Relaxed structures from a DFT study of these cases:
- a Si dangling bond (backed by two C and one N) with added O near the interface of nitrided SiO2 on 4H-SiC(11-20)
- a Si dangling bond (backed by two C and one N) near the interface of nitrided SiO2 on 4H-SiC(11-20)

They can include metastable forms and reference structures, such as a clean host or a free molecule. Learned potentials proposed many of the starting structures, and made any amorphous part.

A periodic cell (C68H3N12O61Si107, net moment 1 μB), relaxed in r2SCAN:
251
Lattice="10.6618 0 0 0 10.0772 0 0.2082 1.0451 27.3764" pbc="T T T"
Si 2.621 0.175 0.593
C 2.72 2.145 0.558
Si 0.957 2.9 0.649
Si 7.997 0.392 0.733
Si 9.944 5.389 0.679
Si 6.193 7.825 0.708
C 6.283 9.695 0.713
Si 6.26 2.858 0.781
Si 4.585 5.296 0.779
Si 0.93 7.843 0.778
N 7.841 2.145 0.914
N 6.207 4.611 0.899
N 0.879 4.651 0.861
N 4.62 7.046 0.908
N 10.008 7.139 0.912
N 0.997 9.604 0.857
C 0.025 2.126 2.144
C 8.93 4.671 2.125
C 3.606 9.67 2.13
Si 0.063 0.236 2.167
Si 5.363 0.271 2.204
C 5.34 2.154 2.247
Si 3.58 2.757 2.203
Si 8.9 2.783 2.168
C 3.58 4.652 2.223
Si 1.82 5.286 2.209
Si 7.16 5.291 2.198
C 1.872 7.162 2.228
C 7.199 7.177 2.153
Si 3.641 7.763 2.209
Si 8.974 7.803 2.184
C 8.951 9.703 2.164
Si 2.711 0.226 3.712
Si 8.061 0.254 3.738
C 2.69 2.127 3.728
Si 0.923 2.769 3.732
Si 9.815 5.289 3.728
Si 6.293 7.806 3.734
C 0.93 9.695 3.743
C 6.278 9.698 3.732
C 8.057 2.158 3.751
Si 6.264 2.775 3.764
C 0.931 4.655 3.752
C 6.28 4.669 3.761
Si 4.491 5.284 3.765
C 4.512 7.185 3.769
C 9.824 7.19 3.755
Si 0.951 7.801 3.758
Si 0.052 0.245 5.285
Si 5.388 0.246 5.275
C 0.043 2.14 5.274
C 5.376 2.142 5.291
Si 3.596 2.76 5.278
Si 8.931 2.77 5.29
C 3.599 4.65 5.293
C 8.934 4.659 5.276
Si 1.822 5.283 5.29
Si 7.159 5.291 5.293
C 1.836 7.179 5.293
C 7.169 7.185 5.279
Si 3.615 7.806 5.293
Si 8.943 7.807 5.289
C 3.606 9.695 5.267
C 8.938 9.696 5.282
C 2.711 2.141 6.823
C 8.043 2.145 6.83
Si 0.937 2.767 6.821
Si 6.264 2.769 6.827
C 0.936 4.654 6.827
C 6.269 4.658 6.83
Si 4.491 5.285 6.83
Si 9.824 5.288 6.82
C 4.498 7.182 6.832
C 9.83 7.182 6.826
Si 0.944 7.805 6.826
Si 6.274 7.807 6.817
C 0.941 9.694 6.83
C 6.271 9.695 6.816
Si 2.716 10.324 6.817
Si 8.049 10.327 6.822
C 5.375 2.145 8.358
C 10.708 2.14 8.36
Si 3.599 2.767 8.368
Si 8.931 2.766 8.371
C 3.601 4.656 8.365
C 8.934 4.655 8.361
Si 1.825 5.286 8.364
Si 7.159 5.29 8.364
C 1.834 7.181 8.358
C 7.165 7.183 8.351
Si 3.61 7.807 8.368
Si 8.941 7.805 8.36
C 3.604 9.697 8.362
C 8.938 9.694 8.362
Si 5.382 10.328 8.353
Si 10.715 10.324 8.374
C 2.707 2.143 9.915
C 8.039 2.143 9.913
Si 0.928 2.761 9.906
Si 6.261 2.771 9.895
C 0.933 4.65 9.9
C 6.268 4.659 9.901
Si 4.494 5.289 9.901
Si 9.819 5.282 9.903
C 4.505 7.186 9.907
C 9.834 7.178 9.893
Si 0.951 7.802 9.895
Si 6.282 7.808 9.888
C 0.942 9.692 9.925
C 6.274 9.696 9.883
Si 2.719 10.323 9.912
Si 8.051 10.326 9.903
C 10.7 2.136 11.444
C 5.378 2.155 11.426
C 8.919 4.648 11.449
C 3.614 4.664 11.438
Si 1.828 5.274 11.433
Si 7.146 5.293 11.441
C 1.845 7.182 11.418
C 7.173 7.19 11.419
Si 8.961 7.806 11.429
C 8.936 9.698 11.445
Si 5.394 10.33 11.417
Si 3.588 2.772 11.46
Si 8.915 2.753 11.466
Si 3.626 7.806 11.452
C 3.607 9.703 11.458
Si 10.714 10.315 11.479
C 8.015 2.133 13.044
C 2.662 2.151 13.042
Si 0.887 2.728 13.015
Si 6.246 2.778 12.984
C 0.926 4.632 12.979
C 6.261 4.668 13.019
Si 4.477 5.297 13.001
Si 9.839 5.29 12.962
C 4.549 7.179 13.018
C 9.884 7.177 12.961
Si 0.991 7.795 12.976
Si 6.315 7.804 12.979
C 6.289 9.699 12.956
Si 2.702 10.344 13.009
Si 8.066 10.305 13.015
C 0.947 9.684 13.081
N 2.009 7.112 14.242
N 10.571 2.011 14.328
N 5.22 2.149 14.261
N 3.487 4.632 14.315
N 7.319 7.145 14.278
Si 1.877 5.377 14.415
Si 8.932 7.824 14.441
N 9.006 9.586 14.352
Si 5.344 10.462 14.377
Si 8.987 2.772 14.542
Si 3.639 2.88 14.474
C 8.993 4.675 14.549
Si 7.236 5.385 14.469
Si 3.585 7.828 14.484
C 3.646 9.693 14.486
Si 10.596 10.334 14.569
H 3.136 10.049 15.392
O 6.345 10.118 15.586
O 0.913 5.16 15.732
H 8.407 2.276 15.809
O 6.454 4.933 15.811
O 9.639 7.117 15.751
Si 9.973 5.505 15.922
O 4.177 7.322 15.91
O 3.138 2.526 16.001
O 0.44 9.897 16.083
O 4.147 4.685 17.131
Si 5.731 5.051 17.234
Si 6.389 10.018 17.169
Si 3.327 3.324 17.419
O 9.531 5.059 17.413
Si 4.631 7.597 17.435
O 5.129 9.121 17.627
O 7.768 9.337 17.594
Si 0.527 9.972 17.719
O 6.404 1.415 17.777
O 5.834 6.567 17.77
O 0.383 1.446 18.12
O 1.89 3.581 18.083
O 6.4 4 18.255
O 1.95 9.435 18.271
O 4.212 2.506 18.513
O 3.417 7.334 18.467
O 10.074 9.146 18.573
Si 5.821 2.566 18.721
Si 0.935 2.661 19.013
Si 9.863 5.021 18.995
Si 8.521 9.282 19.017
O 0.425 6.04 19.323
Si 2.736 8.506 19.347
O 10.31 3.534 19.446
O 7.883 8.021 19.798
O 8.607 5.489 19.914
O 8.261 10.589 19.95
O 3.936 9.312 20.066
O 6.298 2.326 20.229
O 1.806 2.15 20.27
O 1.778 7.904 20.507
Si 0.652 6.782 20.751
Si 8.424 6.864 20.776
Si 7.201 1.204 20.971
O 9.892 7.4 21.239
Si 4.555 9.78 21.479
O 6.141 10.141 21.459
Si 2.349 1.836 21.745
O 3.747 1.047 21.837
O 1.027 5.704 21.907
O 7.451 6.632 22.035
O 8.046 1.964 22.128
O 1.181 0.968 22.468
O 4.288 8.588 22.54
O 2.649 3.18 22.605
O 9.676 4.108 22.651
O 6.993 4.224 22.937
Si 8.314 3.279 23.048
Si 0.176 5.143 23.174
Si 6.828 5.799 23.294
O 5.29 6.306 23.554
Si 4.927 7.883 23.842
O 10.178 6.356 23.983
O 6.378 8.533 24.056
Si 1.033 10.846 24.068
Si 2.334 3.392 24.181
O 1.206 4.529 24.249
O 10.145 10.763 24.443
O 1.887 9.566 24.528
O 8.557 2.802 24.582
O 7.679 5.992 24.668
O 1.721 2.036 24.799
O 8.88 8.271 25.02
O 7.558 10.535 24.966
O 3.616 3.769 25.075
Si 9.087 6.671 25.111
O 3.998 8.219 25.138
Si 8.888 1.349 25.196
Si 7.429 8.952 25.18
Si 2.838 9.167 25.77
Si 4.044 4.008 26.609
O 9.512 6.167 26.586
O 6.913 8.427 26.617
O 3.381 10.488 26.616
O 9.12 1.25 26.785
O 5.591 3.481 26.83
O 10.847 3.468 26.829
O 4.11 5.634 26.846
O 1.885 8.363 26.805
H 5.96 11.086 27.193

A periodic cell (C68H3N12O61Si107, charge +1), relaxed in HSE06:
251
Lattice="10.6618 0 0 0 10.0772 0 0.2082 1.0451 27.3764" pbc="T T T"
Si 2.663 0.109 0.63
C 2.781 2.061 0.595
Si 8.017 0.411 0.728
Si 9.801 5.448 0.713
Si 6.206 7.821 0.726
C 6.308 9.695 0.715
Si 1.111 2.819 0.775
Si 6.268 2.859 0.795
Si 4.607 5.289 0.789
Si 0.931 7.834 0.783
N 7.85 2.162 0.918
N 6.217 4.608 0.921
N 0.782 4.662 0.899
N 4.636 7.034 0.93
N 9.991 7.161 0.932
N 1.015 9.591 0.867
C 0.028 2.116 2.082
Si 0.077 0.213 2.177
Si 5.391 0.26 2.218
Si 3.616 2.731 2.24
Si 8.889 2.788 2.179
C 3.594 4.633 2.225
C 8.907 4.678 2.156
Si 1.88 5.322 2.244
Si 7.141 5.294 2.233
C 1.887 7.171 2.234
C 7.204 7.179 2.174
Si 3.668 7.753 2.231
Si 8.967 7.823 2.217
C 3.636 9.646 2.154
C 8.96 9.715 2.167
C 5.364 2.144 2.261
Si 2.726 0.214 3.727
Si 8.071 0.256 3.749
C 2.695 2.117 3.734
Si 0.931 2.759 3.73
C 0.927 4.653 3.713
Si 9.811 5.301 3.742
C 0.94 9.697 3.744
C 6.292 9.696 3.742
C 8.073 2.158 3.754
Si 6.278 2.77 3.781
C 6.28 4.662 3.778
Si 4.5 5.278 3.787
C 4.522 7.172 3.783
C 9.833 7.196 3.763
Si 0.958 7.805 3.772
Si 6.301 7.804 3.754
Si 0.06 0.244 5.292
Si 5.397 0.242 5.286
C 0.05 2.14 5.259
C 5.382 2.137 5.293
Si 3.603 2.753 5.292
Si 8.938 2.77 5.298
C 3.598 4.642 5.293
C 8.941 4.658 5.277
Si 1.827 5.282 5.288
Si 7.164 5.291 5.308
C 1.843 7.176 5.29
C 7.179 7.183 5.285
Si 3.623 7.8 5.306
Si 8.95 7.809 5.304
C 3.616 9.689 5.271
C 8.947 9.697 5.282
C 2.715 2.136 6.821
C 8.049 2.143 6.825
Si 0.943 2.761 6.818
Si 6.271 2.765 6.833
C 0.939 4.649 6.811
C 6.273 4.654 6.829
Si 4.496 5.281 6.836
Si 9.829 5.287 6.826
C 4.506 7.176 6.832
C 9.839 7.18 6.825
Si 0.951 7.802 6.83
Si 6.282 7.804 6.825
C 0.948 9.691 6.824
C 6.279 9.692 6.816
Si 2.723 10.319 6.824
Si 8.055 10.325 6.827
C 10.713 2.137 8.346
C 1.842 7.176 8.348
C 7.173 7.178 8.346
C 5.379 2.14 8.352
Si 3.604 2.762 8.37
Si 8.937 2.763 8.37
C 3.605 4.65 8.358
C 8.939 4.651 8.354
Si 1.831 5.282 8.358
Si 7.165 5.286 8.367
Si 3.616 7.802 8.371
Si 8.948 7.802 8.362
C 3.611 9.692 8.357
C 8.946 9.691 8.355
Si 5.388 10.324 8.355
Si 10.72 10.321 8.374
C 2.711 2.137 9.905
C 8.042 2.139 9.901
Si 0.933 2.756 9.898
Si 6.266 2.766 9.89
C 0.938 4.645 9.884
C 6.273 4.654 9.892
Si 4.5 5.284 9.896
Si 9.824 5.278 9.899
C 4.513 7.18 9.898
C 9.842 7.173 9.882
Si 0.957 7.798 9.889
Si 6.288 7.804 9.885
C 0.948 9.687 9.915
C 6.28 9.692 9.875
Si 2.724 10.319 9.908
Si 8.056 10.322 9.899
C 5.38 2.15 11.412
C 10.702 2.13 11.425
C 8.923 4.643 11.434
C 3.618 4.659 11.423
Si 1.834 5.27 11.42
Si 7.152 5.289 11.434
C 1.853 7.176 11.4
C 7.181 7.184 11.404
Si 3.633 7.801 11.445
Si 8.967 7.802 11.419
C 3.613 9.698 11.445
C 8.942 9.694 11.431
Si 5.399 10.326 11.41
Si 8.919 2.748 11.456
Si 3.592 2.767 11.453
Si 10.718 10.311 11.472
Si 9.844 5.286 12.947
C 9.893 7.172 12.939
C 6.296 9.694 12.941
C 2.664 2.146 13.024
C 8.018 2.128 13.025
Si 0.889 2.722 12.996
Si 6.249 2.772 12.969
C 0.929 4.625 12.957
C 6.265 4.663 13.004
Si 4.481 5.292 12.986
C 4.557 7.174 13.002
Si 0.998 7.791 12.958
Si 6.322 7.799 12.963
Si 2.706 10.339 12.994
Si 8.073 10.301 13.002
C 0.952 9.679 13.065
N 5.219 2.142 14.235
N 2.018 7.105 14.212
N 10.571 2.004 14.3
N 3.488 4.626 14.29
N 7.33 7.138 14.251
N 9.014 9.579 14.329
Si 1.882 5.374 14.39
Si 8.939 7.818 14.417
Si 5.346 10.459 14.359
Si 8.993 2.769 14.52
Si 3.641 2.876 14.456
C 9 4.672 14.529
Si 7.244 5.383 14.452
Si 3.589 7.824 14.465
C 3.65 9.689 14.465
Si 10.598 10.332 14.554
H 3.141 10.044 15.37
O 6.339 10.12 15.574
O 0.917 5.161 15.702
O 9.646 7.113 15.723
H 8.417 2.273 15.786
O 6.463 4.939 15.793
Si 9.982 5.507 15.898
O 4.169 7.321 15.892
O 3.145 2.527 15.981
O 0.438 9.911 16.072
O 4.155 4.677 17.104
Si 5.734 5.048 17.212
Si 6.376 10.011 17.156
Si 3.334 3.321 17.401
O 9.547 5.072 17.392
Si 4.622 7.589 17.416
O 5.115 9.114 17.605
O 7.747 9.327 17.592
Si 0.527 9.971 17.707
O 6.399 1.406 17.767
O 5.825 6.562 17.75
O 0.408 1.439 18.126
O 1.903 3.572 18.077
O 6.403 3.996 18.229
O 1.937 9.412 18.264
O 3.412 7.321 18.448
O 4.217 2.506 18.494
O 10.061 9.158 18.55
Si 5.823 2.566 18.699
Si 0.941 2.665 19.007
Si 9.867 5.022 18.972
Si 8.513 9.285 19.003
O 0.428 6.031 19.323
Si 2.731 8.486 19.332
O 10.308 3.535 19.416
O 7.892 8.026 19.797
O 8.61 5.492 19.888
O 8.252 10.588 19.94
O 3.935 9.281 20.056
O 6.297 2.331 20.209
O 1.785 2.178 20.294
O 1.779 7.891 20.5
Si 0.651 6.774 20.744
Si 8.427 6.858 20.756
Si 7.19 1.206 20.949
O 9.891 7.381 21.241
O 6.13 10.15 21.445
Si 4.551 9.768 21.457
Si 2.347 1.83 21.747
O 3.727 1.022 21.815
O 1.024 5.707 21.912
O 7.454 6.617 22.018
O 8.033 1.962 22.115
O 1.179 0.98 22.497
O 4.295 8.594 22.54
O 2.682 3.141 22.642
O 9.654 4.124 22.652
O 6.98 4.216 22.941
Si 8.302 3.275 23.026
Si 10.83 5.144 23.165
Si 6.825 5.795 23.27
O 5.296 6.313 23.546
Si 4.921 7.882 23.834
O 10.192 6.339 24.026
O 6.36 8.546 24.09
Si 1.016 10.848 24.085
Si 2.32 3.376 24.192
O 1.191 4.503 24.225
O 10.129 10.731 24.455
O 8.559 2.784 24.559
O 1.876 9.582 24.561
O 7.673 5.988 24.652
O 1.652 2.054 24.851
O 8.869 8.259 25.039
O 3.591 3.737 25.113
Si 9.069 6.662 25.106
O 3.975 8.192 25.131
O 7.554 10.524 25.059
Si 8.883 1.344 25.193
Si 7.418 8.935 25.208
Si 2.83 9.138 25.775
Si 4.059 3.992 26.622
O 9.451 6.165 26.616
O 6.922 8.398 26.647
O 3.392 10.437 26.646
O 9.175 1.362 26.784
O 5.604 3.478 26.846
O 1.871 8.333 26.816
O 4.118 5.61 26.878
O 1.245 5.024 26.97
H 5.976 11.084 27.201

A periodic cell (C68H3N12O61Si107, net moment 1 μB), relaxed in HSE06:
251
Lattice="10.6618 0 0 0 10.0772 0 0.2082 1.0451 27.3764" pbc="T T T"
Si 2.625 0.168 0.609
C 2.722 2.139 0.573
Si 8 0.393 0.745
Si 0.968 2.895 0.687
Si 9.949 5.385 0.691
Si 6.201 7.817 0.723
C 6.29 9.688 0.725
Si 6.261 2.851 0.8
Si 4.593 5.286 0.799
Si 0.939 7.839 0.79
N 7.84 2.14 0.932
N 0.882 4.643 0.873
N 6.211 4.601 0.917
N 4.633 7.035 0.925
N 10.02 7.131 0.927
N 1.004 9.597 0.873
C 0.03 2.12 2.148
C 8.935 4.664 2.134
C 3.613 9.661 2.138
Si 0.07 0.229 2.181
Si 5.369 0.263 2.216
Si 3.583 2.748 2.215
Si 8.902 2.775 2.184
C 3.583 4.643 2.236
Si 1.823 5.279 2.22
Si 7.165 5.283 2.211
C 1.882 7.154 2.235
C 7.209 7.169 2.163
Si 3.651 7.753 2.22
Si 8.983 7.795 2.195
C 8.958 9.697 2.17
C 5.341 2.145 2.26
Si 2.716 0.217 3.717
Si 8.066 0.247 3.742
C 2.69 2.118 3.734
Si 0.922 2.757 3.737
Si 9.821 5.282 3.732
Si 6.301 7.798 3.739
C 6.284 9.69 3.738
C 8.061 2.15 3.759
Si 6.269 2.767 3.772
C 0.935 4.646 3.757
C 6.285 4.66 3.769
Si 4.497 5.276 3.772
C 4.521 7.176 3.776
C 9.833 7.182 3.761
Si 0.959 7.793 3.763
C 0.935 9.687 3.75
Si 0.057 0.238 5.288
Si 5.392 0.239 5.278
C 0.046 2.133 5.278
C 5.378 2.134 5.294
Si 3.599 2.751 5.28
Si 8.935 2.762 5.294
C 3.604 4.641 5.296
C 8.939 4.651 5.278
Si 1.828 5.274 5.292
Si 7.165 5.284 5.296
C 1.844 7.171 5.293
C 7.177 7.177 5.28
Si 3.621 7.797 5.296
Si 8.95 7.8 5.292
C 3.612 9.687 5.268
C 8.944 9.689 5.283
C 2.714 2.133 6.821
C 8.046 2.137 6.829
Si 0.94 2.757 6.819
Si 6.269 2.761 6.825
C 0.941 4.645 6.825
C 6.274 4.65 6.828
Si 4.497 5.277 6.828
Si 9.831 5.281 6.818
C 4.506 7.173 6.83
C 9.838 7.174 6.823
Si 0.951 7.797 6.823
Si 6.281 7.799 6.814
C 0.946 9.686 6.828
C 6.277 9.687 6.814
Si 2.721 10.317 6.815
Si 8.053 10.32 6.82
C 7.174 7.175 8.344
Si 5.387 10.321 8.347
C 5.378 2.137 8.353
C 10.712 2.132 8.354
Si 3.603 2.759 8.363
Si 8.936 2.758 8.365
C 3.606 4.648 8.359
C 8.939 4.647 8.355
Si 1.831 5.278 8.357
Si 7.166 5.282 8.358
C 1.842 7.173 8.351
Si 3.616 7.799 8.362
Si 8.948 7.797 8.353
C 3.61 9.689 8.356
C 8.944 9.687 8.356
Si 10.72 10.317 8.369
C 2.711 2.134 9.906
C 8.042 2.135 9.903
Si 0.932 2.753 9.896
Si 6.266 2.763 9.884
C 0.939 4.642 9.889
C 6.274 4.652 9.891
Si 4.5 5.281 9.89
Si 9.825 5.275 9.893
C 4.513 7.178 9.897
C 9.843 7.17 9.881
Si 0.958 7.794 9.883
Si 6.289 7.801 9.877
C 0.948 9.684 9.916
C 6.28 9.689 9.874
Si 2.724 10.316 9.902
Si 8.056 10.319 9.893
C 5.381 2.147 11.412
C 10.703 2.128 11.429
Si 3.592 2.764 11.447
C 8.924 4.64 11.435
C 3.62 4.656 11.423
Si 1.835 5.267 11.418
Si 7.152 5.286 11.427
C 1.854 7.174 11.401
C 7.182 7.182 11.402
Si 3.634 7.798 11.439
Si 8.968 7.799 11.413
C 3.614 9.696 11.444
C 8.943 9.691 11.431
Si 5.4 10.324 11.404
Si 8.919 2.746 11.452
Si 10.719 10.308 11.467
Si 9.845 5.284 12.943
C 9.895 7.17 12.938
C 6.298 9.692 12.94
C 2.665 2.144 13.025
C 8.019 2.126 13.026
Si 0.889 2.719 12.994
Si 6.25 2.77 12.964
C 0.93 4.623 12.959
C 6.267 4.661 13.002
Si 4.482 5.289 12.982
C 4.558 7.172 13.001
Si 1 7.789 12.954
Si 6.324 7.797 12.958
Si 2.708 10.337 12.989
Si 8.075 10.299 12.997
C 0.953 9.677 13.066
N 5.221 2.141 14.235
N 2.019 7.104 14.213
N 7.331 7.137 14.25
N 10.573 2.003 14.303
N 3.489 4.625 14.29
N 9.015 9.577 14.329
Si 1.883 5.372 14.387
Si 7.245 5.382 14.447
Si 8.941 7.816 14.412
Si 5.348 10.458 14.355
Si 8.994 2.767 14.517
Si 3.643 2.875 14.452
C 9.001 4.67 14.529
Si 3.59 7.823 14.461
C 3.651 9.688 14.463
Si 10.6 10.33 14.552
H 3.143 10.043 15.368
O 6.339 10.12 15.575
O 0.919 5.162 15.703
O 9.646 7.114 15.721
H 8.418 2.274 15.786
O 6.465 4.945 15.792
Si 9.983 5.508 15.896
O 4.168 7.327 15.894
O 3.15 2.529 15.981
O 0.44 9.909 16.073
O 4.155 4.684 17.103
Si 5.734 5.056 17.209
Si 6.376 10.018 17.156
Si 3.336 3.326 17.397
O 9.55 5.079 17.393
Si 4.622 7.597 17.416
O 5.116 9.122 17.607
O 7.746 9.336 17.599
O 5.826 6.569 17.749
Si 0.528 9.976 17.708
O 6.397 1.415 17.762
O 0.412 1.446 18.119
O 1.904 3.579 18.069
O 6.404 4.004 18.226
O 1.936 9.416 18.271
O 4.219 2.515 18.493
O 3.415 7.331 18.452
O 10.06 9.168 18.552
Si 5.825 2.574 18.699
Si 0.945 2.671 19.004
Si 9.872 5.029 18.974
Si 8.513 9.294 19.011
O 0.437 6.033 19.325
Si 2.734 8.493 19.341
O 10.311 3.539 19.411
O 7.896 8.032 19.801
O 8.616 5.502 19.887
O 8.254 10.599 19.943
O 3.935 9.293 20.061
O 6.302 2.341 20.206
O 1.797 2.184 20.281
O 1.786 7.888 20.505
Si 0.658 6.771 20.752
Si 8.432 6.865 20.764
Si 7.195 1.22 20.957
O 9.899 7.389 21.234
O 6.132 10.163 21.441
Si 4.553 9.782 21.465
Si 2.35 1.848 21.745
O 3.736 1.043 21.811
O 1.025 5.699 21.912
O 7.46 6.625 22.02
O 8.036 1.981 22.114
O 1.184 0.983 22.475
O 4.303 8.604 22.54
O 2.678 3.177 22.615
O 9.671 4.115 22.668
O 6.992 4.233 22.942
Si 8.308 3.284 23.047
Si 0.178 5.143 23.181
Si 6.837 5.811 23.287
O 5.301 6.323 23.548
Si 4.932 7.895 23.843
O 10.195 6.355 24.003
O 6.381 8.538 24.073
Si 1.036 10.856 24.072
Si 2.349 3.393 24.184
O 1.214 4.521 24.242
O 1.88 9.576 24.539
O 10.15 10.777 24.453
O 8.543 2.793 24.575
O 7.692 6.001 24.658
O 1.731 2.041 24.799
O 8.884 8.269 25.034
O 7.565 10.527 24.986
O 3.617 3.772 25.095
Si 9.096 6.671 25.12
O 3.992 8.231 25.13
Si 8.887 1.35 25.201
Si 7.433 8.946 25.197
Si 2.834 9.173 25.775
Si 4.048 4.005 26.629
O 9.518 6.169 26.596
O 6.92 8.425 26.632
O 3.378 10.487 26.626
O 9.12 1.276 26.79
O 0.206 3.486 26.825
O 1.888 8.367 26.812
O 5.591 3.476 26.85
O 4.117 5.627 26.867
H 5.966 11.079 27.207
